At the r²SCAN level, substitutional F at the O site in a-InGaZnO with In:Ga:Zn = 5:1:6 (at an O site originally bonded to Zn at 1.90 Å, Zn at 1.93 Å, In at 2.09 Å) (remark: a learned potential made the glass; not checked against measurements; one site in one model; includes a lasting rearrangement of the glass) shows a Fermi level, counted upwards from the conduction band minimum, at which the ion takes two electrons and parts into a neutral O vacancy and a distant ion (charge +1) of 1.00 eV. According to r2SCAN+rVV10, octafluorocyclobutane adsorbed on GaN(0001), with OH on three in four of the top Ga atoms and H2O on the rest (coverage 0.95 per nm², intact) (remark: the slab has an unscreened polarization field; the surface is metastable, as it has a lower form) has a deformation energy of the substrate of 0.01 eV, a deformation energy of the adsorbate of 0.01 eV, an interaction energy of the strained adsorbate and surface in the distortion/interaction analysis of -0.43 eV and a ΔE_c,nl on adsorption (nonlocal dispersion term) of -0.27 eV. According to harmonic transition-state theory on r2SCAN+rVV10//rev-vdW-DF2, the reaction Ti(N(CH3)2)2Cl2* → Ti(CH3NCH2)(N(CH3)2)Cl2* + H* on Al-terminated Al3Ti(110) precovered with 2.9 N(CH3)2 per nm² (1.4 nm² cell) (remark: the same calculation in rev-vdW-DF2 missed its lab check on clean surfaces' barriers; the layer rearranges into a higher form than its reference, and a lower one may exist; may include the slab's own magnetism; the program warned about an electronic state; may be too fast, as any rise to the separated fragments isn't counted) has a log10 of the rate constant of the forward reaction in s⁻¹ at 200 °C of -0.5, a log10 of the rate constant of the forward reaction in s⁻¹ at 300 °C of 1.9 and a log10 of the rate constant of the forward reaction in s⁻¹ at 400 °C of 3.6. At the B3LYP-D4/C-PCM level, the fourth intermediate in the aqueous cleavage of the Si-N bond of Si(NH2)2-NH in the ring Si(NH2)2NH(SiH2NH)3 (a cluster model of silicon nitride) by HF with H3O⁺ (3 further explicit waters, etchant at 1 mol/L, its parts already together, associative path; at this point: adduct) shows a Si(central)–N(leaving) bond length of 1.950 angstrom.